wurtzite aluminum nitride, N_{i}–Ga_{Al} pair, charge -3; r2SCAN (remark: such values missed their lab check); initial-state N 1s binding-energy shift from the perfect crystal (one atom 1.4 Å from the defect's centre): -3.64 eV; initial-state N 1s binding-energy shift from the perfect crystal (mean over 2 atoms 1.7 Å from the defect's centre): -1.96 eV; initial-state N 1s binding-energy shift from the perfect crystal (one atom 2.7 Å from the defect's centre): -1.61 eV; initial-state N 1s binding-energy shift from the perfect crystal (one atom 2.9 Å from the defect's centre): -3.64 eV; initial-state N 1s binding-energy shift from the perfect crystal (one atom 3.0 Å from the defect's centre, the lower in value of 2 sorts there): -1.12 eV; initial-state N 1s binding-energy shift from the perfect crystal (one atom 3.0 Å from the defect's centre, the higher in value of 2 sorts there): -1.03 eV
wurtzite gallium(III) nitride (space group P63mc), Sc_{Ga}–Sc_{Ga} pair, charge 0; r2SCAN (remark: such values missed their lab check); initial-state N 1s binding-energy shift from the perfect crystal (one atom 1.2 Å from the defect's centre): -0.74 eV; initial-state N 1s binding-energy shift from the perfect crystal (one atom 2.2 Å from the defect's centre): -0.36 eV; initial-state N 1s binding-energy shift from the perfect crystal (mean over 2 atoms 2.6 Å from the defect's centre): -0.46 eV; initial-state N 1s binding-energy shift from the perfect crystal (mean over 2 atoms 3.2 Å from the defect's centre): -0.47 eV; initial-state N 1s binding-energy shift from the perfect crystal (one atom 3.5 Å from the defect's centre): -0.42 eV; initial-state N 1s binding-energy shift from the perfect crystal (one atom 4.5 Å from the defect's centre): 0.17 eV
hexagonal boron nitride, V_{N}–C_{B} pair, at the measured lattice, charge -2; r2SCAN (remark: such values missed their lab check); initial-state N 1s binding-energy shift from the perfect crystal (one atom 3.4 Å from the defect's centre): -1.59 eV; initial-state N 1s binding-energy shift from the perfect crystal (one atom 3.5 Å from the defect's centre): -2.16 eV; initial-state N 1s binding-energy shift from the perfect crystal (one atom 3.6 Å from the defect's centre): -2.13 eV; initial-state N 1s binding-energy shift from the perfect crystal (one atom 3.7 Å from the defect's centre): -2.21 eV